DFT results

Compound  System  Functional  Remark  Anharmonic wavenumber (Morse estimate) [cm-1]
hydroxylated α-cristobalite SiO₂(101) (single silanols, 4.9 OH/nm²)  band of the O-H stretch of weakly hydrogen-bonded OH bonded to Si (the lower in wavenumber of 2 such; 2 modes per cell) at the reacting site before the step Ru(chd)(CO)3 → Ru(chd)(CO)2* + CO (chd = 1,3-cyclohexadiene), A_cell = 1.6 nm²  r2SCAN+rVV10  such values missed their lab check in r2SCAN+rVV10; rough for a hydrogen-bonded group  3499
amorphous Si3N4 with 4.3 F and 4.3 NH per nm²  band of the N-H stretch of hydrogen-bonded NH bonded to two Si (2 modes per cell), A_cell = 1.2 nm²  r2SCAN+rVV10  such values missed their lab check in r2SCAN+rVV10; one small patch, and a learned potential made the glass; rough for a hydrogen-bonded group  3363